Formula	Space group	Case	Theory	Remark	Result
2H-WS2 (P63/mmc) with Se on 1% of the S sites (3.7×10²⁰ cm⁻³)	-	bulk layered crystal, periodic array of neutral dopants, at the undoped r2SCAN+rVV10 lattice, no spin-orbit coupling	TASK on r2SCAN+rVV10 geometries	not checked against measurements	VBM energy of the doped crystal relative to the pristine VBM, after alignment at the host cores -0.001 eV; Bloch character retained by the valence band edge 100 %; VBM weight on Se 0.2 %; ΔEC on doping (host-core aligned) -0.005 eV; fraction of spectral weight preserved at the conduction band edge 100 %; percentage contribution of selenium to the conduction band minimum (CBM) 0.4 %
monoclinic HfO₂	P2₁/c	Ca–Si complex (CaHf–SiHf), charge -1, spin 1/2, about C1 symmetry, nucleus: Hf with 7 O at 2.05 to 2.23 Å, 3.1 Å from the atom with the most spin	HSE06	this charge is never the stable one; the isotropic part lacks core polarization	¹⁷⁷Hf principal hyperfine coupling constant (smallest in magnitude) -8.77 MHz; intermediate-magnitude principal value of the ¹⁷⁷Hf hyperfine tensor -8.90 MHz; principal component of A(¹⁷⁷Hf) with the largest absolute value -10.2 MHz
CuAl₂ intermetallic	I4/mcm	freestanding 1.1-nm-thick (100)-oriented thin film, 11 atomic layers, both faces Al-terminated and cut 1.09 Å above the next Al layer, with 3.5 H atoms/nm² adsorbed in an ordered layer on the top face	RPBE on rescaled r2SCAN geometries	partly reconstructed from the ideal cut	electronic density of states D(EF) per atom of the conducting material 0.372 states/(eV atom)
amorphous In-Ga oxide (In:Ga = 1:1)	-	O atom (bonded to 1 In and 2 Ga; 3.36 Å from the defect) at interstitial H (charge +1; as a hydroxyl; nearest metals Ga at 2.5 Å, In at 2.6 Å, In at 2.9 Å, Ga at 3.1 Å and Ga at 3.2 Å)	HSE06 on r2SCAN geometries	such values missed their lab check; a learned potential made the glass	oxygen-17 quadrupolar coupling C_Q 4.60 MHz
unpassivated RuO₂(110) surface	-	etch step CHF3(g) → CHF2 (on 1 O and 1 Ru) + F (on 1 Ru) (CHF3 breaking its C-F bond), 1.18 nm² cell	transition-state theory on RPBE//r2SCAN+rVV10	not checked against measurements; its electronic state is in doubt; r2SCAN+rVV10's magnetism here may be an artefact	log10 of the rate per empty site in s⁻¹ for gas-phase reactant at 1 Torr crossing the barrier at 25 °C -30.1; log10 of the rate per empty site in s⁻¹ for gas-phase reactant at 1 Torr crossing the barrier at 250 °C -16.7; log10 of the rate per empty site in s⁻¹ for gas-phase reactant at 1 Torr crossing the barrier at 600 °C -9.3
pseudomorphic Al0.25Ga0.75N on GaN(0001)	-	N atom (bonded to 4 Ga at 1.94 to 1.96 Å; 3.2 Å from the defect's centre; 4.2 Å into the GaN from the interface at the Ga face (0001) of GaN) at an N vacancy (charge 0; spin moment 1 μB; 4.2 Å into the GaN from the interface at the Ga face (0001) of GaN) in a stack	r2SCAN ΔSCF on HSE06 geometries	atoms' shifts narrowly missed their lab check; one small model of the interface; the alloy is an ordered stand-in; the mean of any spin-split line	N 1s BE shift vs. the same atom without the defect -0.14 eV
Al(111) (clean)	-	band of the C-H stretch of CH bonded to two C (4 modes per cell) at the reacting site after the step RuCp2 → Ru(C5H5)* + C5H5*, 1.1 nm² cell	PBEsol	the product may have lower forms	average length of the bonds undergoing the stretching vibration 1.094 Å
hydroxylated α-Al₂O₃(0001) with a bridging OH density of 15.3 nm⁻²	-	band of the symmetric C-H stretch of CH3 bonded to O (2 modes per cell) at the reacting site after the step O-H* + SiPh(OMe)3 → O-SiPh(OMe)2* + MeOH, 1.4 nm² cell	PBEsol	not checked against measurements; the product may have lower forms; rough, from few k-points	infrared intensity per cell, sum of the two in-plane polarizations 66 km/mol
4H-SiC	-	B–P complex (BC–PSi), 4H polytype, charge +1, spin 1/2, on the quasi-cubic site of C and the quasi-cubic site of Si, about C1 symmetry, nucleus: B with 1 P at 1.87 Å and 3 Si at 1.95 to 2.02 Å, part of the defect and with the most spin	HSE06	in a test radical the isotropic part was over 25% off the all-electron value	a_iso(¹¹B) 11.0 MHz; dipolar hyperfine coupling T of ¹¹B (A∥ = a_iso + 2T) 22.1 MHz
the aqueous cleavage of the Ti-N bond of TiF3-NH2 (a cluster model of the oxidised surface of a nitride of Ti) by HF2⁻	-	3 further explicit waters, etchant at 1 mol/L, a path on which the metal first binds the new group	ωB97M-V/SMD//B3LYP-D4	this method missed its lab check; includes the metal's uptake of water; the metal may hold too few waters	electronic energy of the reactant complex relative to the isolated reactants -176.0 kJ/mol; electronic energy of the first transition state (Ti-F bond formation) relative to the separated reactants -136.9 kJ/mol; electronic energy ΔE of the intact-bond intermediate with a new non-aqua ligand on the metal, measured from the isolated reactants -195.8 kJ/mol; relative electronic energy of TS2 (Ti-N scission, separated reactants as zero) -145.9 kJ/mol; E_elec(PC) rel. to isolated reactants -234.0 kJ/mol
the gas-phase protolysis Pt(MeCp)(CH3)(OH)2 + H2O → Pt(MeCp)(OH)3 + CH4	-	-	ωB97M-V//ωB97X-D3(BJ)	this method missed its lab check on transition metals' reaction enthalpies	ΔH_rxn at 298 K 28.5 kJ/mol; reaction free energy ΔG at 100 °C and 1 bar 35.7 kJ/mol; reaction free energy ΔG at 200 °C and 1 bar 37.7 kJ/mol; reaction free energy ΔG at 300 °C and 1 bar 39.8 kJ/mol; reaction free energy ΔG at 400 °C and 1 bar 41.9 kJ/mol
Br-terminated Si(100)-(2×1) (one Br per dimer atom)	-	recoil ejection of Si from the surface, kick along the outward normal to the Si atom, which has 4 Si-Si bonds to the surface and lies 3.31 Å below the highest atom, 1.18 nm² cell at 0 K, one trajectory after a recoil of 17.93 eV	r2SCAN molecular dynamics	-	pull-back force on Si at 4.92 fs 5.08 eV/Å; pull-back force on Si at 10.21 fs 4.50 eV/Å; pull-back force on Si at 14.98 fs 2.71 eV/Å; pull-back force on Si at 21.01 fs 4.14 eV/Å; pull-back force on Si at 27.65 fs 6.36 eV/Å; pull-back force on Si at 35.64 fs 4.82 eV/Å